Compound; Space group; Case; Theory; Remark; Static permittivity; observed
KInTe₂; I4/mcm; with the lattice vectors of TlInTe₂; DFT (PBEsol); doubtful; 12; -
4H-SiC; P6₃mc; at a pressure of 6 GPa; DFT (PBE); -; 10; SiC (4H, P63mc) at ambient pressure: static permittivity = 10 (300 K)
CaCl2-type CaBr₂; -; ε_[010] = +1%, uniaxial; DFT (PBEsol); -; 8; -
Tl3VSe4; I-43m; -; DFT (PBE); -; 24; -
rock salt RbBr; -; (001) in-plane biaxial strain of -1%; DFT (PBEsol); -; 5; unstrained RbBr (Fm-3m): static permittivity = 4.8
Cs2SiF6; Fm-3m; on the lattice of Rb2SiF6; DFT (r2SCAN); -; 4; -
B2 CsCl; -; (001) in-plane biaxial strain of +1.5%; DFT (PBE); -; 11; unstrained CsCl (Pm-3m): static permittivity = 7.2 (table mostly at 300 K)
CdMgZn2Se4; P-42m; +2.4% biaxial strain in the (110) plane, other dimensions held; DFT (PBE); doubtful; 11; -
K₂CuAs; Cmcm; at a pressure of 3 GPa; DFT (PBE); doubtful; 10; -
ordered AlSe₀.₂₅S₀.₇₅; P3m1; with the lattice vectors of Ga₄SeS₃; PBE+D3(BJ); -; 8; -
ordered Mg₀.₅Zn₀.₅O; I4₁/amd; ε_[100] = +1%, uniaxial; DFT (PBEsol); -; 16; -
PbF₂; Fm-3m; -; DFT (PBEsol); -; 25; static permittivity = 29 (fluorite, single crystal, 298 K)
ordered AlAs₀.₂₅Sb₀.₇₅; P-4m2; -; DFT (PBE); doubtful; 14; -
ZrSiO₄; Cmmm; -; DFT (PBEsol); -; 28; ZrSiO4 (phase not stated): static permittivity = 12.6
Sc₂InN₃; Immm; -; DFT (PBE); -; 49; -
Al₃As₂Sb; Imm2; -; DFT (PBEsol); doubtful; 12; -